Calculated properties

TiZr4N5 [I4/m], (110) face, slab thickness = 10.0 Å
functional: MACE-MPA-0 (machine-learned potential)
surface formation energy: 2.1 J/m2

HfZr2NbN4 [R-3m], (11-20) surface, 8.0 Å film
functional: HSE06
DOS within ~0.2 eV of EF: 0.425 states/eV per atom

monoclinic wolframite-type copper tungstate, (010) face, slab thickness = 5.5 Å
functional: PBEsol
remark: not the ground state
total magnetic moment per atom: 0.2 μB/atom

AlSeAt [C2/m], point defect Al(Se)^×, calculated in a cell of 36 atoms
functional: HSE06+D3(BJ)
remark: doubtful
theoretical max. energy gap near EF: 1.067 eV
theoretical energy of the lowest unoccupied state relative to the highest occupied state: 1.067 eV

Mn2Ge [P6_3/mmc], point defect Ga(Ge), 1 out of 12
functional: MACE-MPA-0 (machine-learned potential)
substitution energy E_sub: 0.1 eV

Zr3GeO8 [I-42m], point defect As(Ge), 1 out of 4
functional: PBEsol
substitution energy E_sub: 3.0 eV

Bi2NiZr4 [I4/mcm], (101) face, slab thickness = 9.2 Å
functional: r2SCAN+rVV10
DOS within ~0.2 eV of EF: 0.912 states/eV per atom

L21 AlFeCo2, point defect Ru(Co), with 25% ruthenium
functional: PBEsol
DOS within ~0.4 eV of EF: 0.487 states/eV per atom
electron spin polarization in an energy window around EF: 11.41 %
net magnetic moment of the simulation cell (spin only): 9.039 μB
largest on-site spin moment: 2.768 μB

A15 molybdenum, (001) face, slab thickness = 10.6 Å
functional: LDA
remark: doubtful: it includes the strain energy of another functional's geometry
surface formation energy: 3.3 J/m2
experimental value: Mo (bcc, Im-3m): mean surface energy 2.2 J/m²

Ga4Ru4Ba3 [I-42m], point defect V(Ru)^×, calculated in a cell of 33 atoms
functional: PBEsol
theoretical energy of the lowest unoccupied state relative to the highest occupied state: 0.000 eV

MoNbN [P4/nmm]
functional: PET-OMat-S (machine-learned potential)
lowest zone-center optical phonon frequency (negative if imaginary): 135.3 cm⁻¹

Mn3Ga2Al [Cmmm], (100) surface, 3.8 Å film
functional: r²SCAN
DOS within ~0.2 eV of EF: 0.537 states/eV per atom
electron spin polarization in an energy window around EF: -27.31 %
largest on-site spin moment: 3.988 μB